| Formula | Case | Method | Remark | Internal electric field along the film normal (positive along the polarization) [MV/cm] |
|---|---|---|---|---|
| orthorhombic (Pca2_1) HfO2(001) ferroelectric capacitor with W-terminated WN(0001) electrodes at zero bias | 8 cation layers thick, NiAs-type WN strained to match the film, abrupt interfaces, single domain, polarization referenced to cubic fluorite | PBEsol on r²SCAN+rVV10 geometries | not checked against measurements; the electrode is strained by up to 6.7% | 2.2 |
| polar o-phase (Pca21) Hf0.5Zr0.5O2 (111) layer between two grounded Rh (111) contacts | 6 cation layers thick, ordered alloy, fcc Rh strained to match the film, abrupt interfaces, single domain, polarization relative to cubic fluorite | TASK on r²SCAN+rVV10 geometries | not checked against measurements | 0.7 |
| short-circuited SrRuO3/PbTiO3/SrRuO3 (001) capacitor with a tetragonal P4mm film and SrO-terminated electrodes | 17 cation planes thick, ending in TiO2, cubic perovskite SrRuO3 strained to fit the film, abrupt single-domain model, with Hf in place of all the outermost cations at its top interface, polarized away from the top interface | LDA on r²SCAN+rVV10 geometries | not checked against measurements; sensitive to spin; carriers spilled into the film in r2SCAN+rVV10, so barriers and fields reflect a pinned band edge, not the interface | -3.3 |
| a shorted capacitor of polar (Pca21) Hf0.5Zr0.5O2 (111) between Ru(0001) electrodes | 6 cation planes thick, ordered alloy, hcp Ru strained to fit the film, abrupt single-domain model, polarization counted from cubic fluorite, with Ta in place of all the outermost cations and 1/2 O added for each outermost cation at its top interface, polarized toward the top interface | LDA on r²SCAN+rVV10 geometries | not checked against measurements; the film became distorted at an interface | -2.2 |
| MFM capacitor at V = 0 (film: Pca21 Hf0.5Zr0.5O2 (001), both electrodes: W (110)) | 8 cation planes thick, ordered alloy, bcc W strained to fit the film, abrupt single-domain model, polarization counted from cubic fluorite, with W in place of all the outermost cations and 1 O added for each outermost cation at its top interface, polarized toward the top interface | LDA on r²SCAN+rVV10 geometries | not checked against measurements | -0.9 |
| metal-ferroelectric-metal stack of (001)-oriented P4mm BaTiO3 and Pt(001) electrodes at zero bias | t_FE = 17 cation layers, BaO-terminated, film strain ε_xx = ε_yy = -2%, FCC Pt strained to the FE lattice, sharp interfaces, single domain | r²SCAN+rVV10 | not checked against measurements | 1.4 |
| shorted thin-film capacitor of wurtzite-structured Al0.67Sc0.33N(0001) with C-terminated TiC(111) as top and bottom electrodes | 8 cation layers thick, ordered alloy with zigzag minority-cation chains, rock-salt TiC strained to match the film, single domain | PBEsol in Quantum ESPRESSO on r²SCAN+rVV10 geometries | not checked against measurements; the electrode is strained by up to 7.1%; an electrode reconstructed; an interface reacted; a band edge is near the Fermi level in r2SCAN+rVV10, so carriers may spill into the film | -7.8 |
| shorted MIM structure with cobalt-terminated CoAl(001) plates and a (001)-oriented P4mm BaTiO3 insulator | 16 cation planes thick, ending in TiO2 below and BaO above, CsCl-type CoAl strained to fit the film, abrupt single-domain model, polarized away from the top interface | RPBE on r²SCAN+rVV10 geometries | not checked against measurements; sensitive to spin; carriers spilled into the film in r2SCAN+rVV10, so barriers and fields reflect a pinned band edge, not the interface | -1.9 |
| polar o-phase (Pca21) Hf0.5Zr0.5O2 (111) layer between two grounded Ag (111) contacts | 6 cation layers thick, ordered alloy, fcc Ag strained to match the film, abrupt interfaces, single domain, polarization relative to cubic fluorite | RPBE on r²SCAN+rVV10 geometries | not checked against measurements; the electrode is strained by up to 6.6%; an electrode reconstructed | -4.3 |
| a shorted capacitor of polar (Pca21) Hf0.5Zr0.5O2 (001) between Ti-ended TiN(111) electrodes | 8 cation planes thick, ordered alloy, rock-salt TiN strained to fit the film, abrupt single-domain model, polarization counted from cubic fluorite, with 1/2 N added for each outermost cation at its top interface, polarized toward the top interface | r²SCAN+rVV10 | not checked against measurements; a band edge is near the Fermi level in r2SCAN+rVV10, so carriers may spill into the film | -3.0 |
| orthorhombic (Pca2_1) ZrO2(001) ferroelectric capacitor with Ta-terminated TaC(111) electrodes at zero bias | 8-cation-layer film, NaCl-type TaC coherently strained to it, single domain, atomically abrupt interfaces, cubic fluorite as the polarization reference | RPBE on r²SCAN+rVV10 geometries | not checked against measurements | 3.2 |
| shorted MIM capacitor with a wurtzite GaN(0001) dielectric and Ag(111) electrodes | single-domain film of 8 cation layers, abrupt interfaces, fcc-Ag coherently strained to the film | RPBE on r²SCAN+rVV10 geometries | not checked against measurements | -4.5 |